Calculations on the gas-phase reaction TaF5(C2H4) → TaF5 + C2H4 with PBE0-D3(BJ) yield a reactant Ta-C distance to the leaving group of 2.863 Å, a cumulative Wiberg-Mayer bond order of the leaving ligand to the remaining fragment of 0.23, a Bader fragment charge of the leaving ligand before dissociation of 0.11 e and a D$_e$ to unrelaxed fragments of 69 kJ/mol. With PBE0-D3(BJ), we obtain for the gas-phase reaction Ta(NtBu)Me3 → Ta(NtBu)Me2 + Me a reactant Ta-C distance to the leaving group of 2.153 Å, a cumulative Wiberg-Mayer bond order of the leaving ligand to the remaining fragment of 0.88, a relaxed bond stiffness (inverse compliance) of the bond being cleaved of 217 N/m, a Bader fragment charge of the leaving ligand before dissociation of -0.52 e and a D$_e$ to unrelaxed fragments of 388 kJ/mol. Calculations on the gas-phase reaction Ta(nPr)F4 → TaF4 + nPr with PBE0-D3(BJ) yield a reactant Ta-C distance to the leaving group of 2.124 Å, a cumulative Wiberg-Mayer bond order of the leaving ligand to the remaining fragment of 0.94, a relaxed bond stiffness (inverse compliance) of the bond being cleaved of 224 N/m, a Bader fragment charge of the leaving ligand before dissociation of -0.32 e and a D$_e$ to unrelaxed fragments of 355 kJ/mol.